DFT-r2SCAN gives In2 Mg4 Sn3 in No. 2 an interband ε2 at 0.5 eV of 176, an interband ε2 at 0.75 eV of 111, an interband ε2 at 1 eV of 74, an interband ε2 at 1.25 eV of 50, an interband ε2 at 1.5 eV of 39 and an interband ε2 at 2 eV of 23.

DFT-r2SCAN gives Li1 O6 Os1 Sr2 in No. 225 a net magnetic moment μ of 0.10 μB per atom.